HSE06 run on carbon (Fd-3m, No. 227), substitutional Cl dopant (ClC), charge 0, spin 3/2, about C2v symmetry, nucleus: Cl with 4 C at 1.72 to 2.05 Å, part of the defect, 2.05 Å from the atom with the most spin (remark: the ground state is unsure) finished: CQ(³⁵Cl) = -56.8 MHz, electric field gradient asymmetry parameter = 0.29, net unpaired spin inside the atomic Voronoi polyhedron = 0.572 electrons, integrated s spin density inside the atomic PAW sphere = 0.115 electrons, p-orbital spin population in the atom's PAW sphere = 0.250 electrons, Nd↑ − Nd↓ in the atom's PAW sphere = 0.176 electrons
PBEsol on HSE06 geometries run on 4H-carborundum, Si vacancy adjacent to a Cl-for-C substitution (VSi–ClC), 4H polytype, charge +1, spin 1, on the hexagonal site of Si and the quasi-cubic site of C, about Cs symmetry, nucleus: Cl with 3 Si at 2.26 to 2.29 Å, part of the defect, 3.05 Å from the atom with the most spin finished: CQ(³⁵Cl) = 20.2 MHz, net unpaired spin inside the atomic Voronoi polyhedron = 0.027 electrons
DD-PBE0 on HSE06 geometries run on sapphire (aluminium oxide), Al vacancy adjacent to a Cl-for-O substitution (VAl–ClO), charge +1, spin 1/2, about C1 symmetry, nucleus: Cl with 1 O at 1.67 Å and 2 Al at 2.55 to 2.57 Å, part of the defect, 2.26 Å from the atom with the most spin (remark: the ground state is unsure) finished: CQ(³⁵Cl) = -107 MHz, net unpaired spin inside the atomic Voronoi polyhedron = 0.165 electrons
HSE06 run on elemental silicon-I, Cl in an interstitial position adjacent to a substitutional S dopant (Cl_i–S_Si), charge 0, spin 1/2, about Cs symmetry, nucleus: Cl with 1 Si at 2.09 Å, part of the defect, 2.76 Å from the atom with the most spin finished: CQ(³⁵Cl) = -37.6 MHz, electric field gradient asymmetry parameter = 0.05, net unpaired spin inside the atomic Voronoi polyhedron = 0.028 electrons, integrated s spin density inside the atomic PAW sphere = 0.009 electrons, p-orbital spin population in the atom's PAW sphere = -0.006 electrons, Nd↑ − Nd↓ in the atom's PAW sphere = 0.007 electrons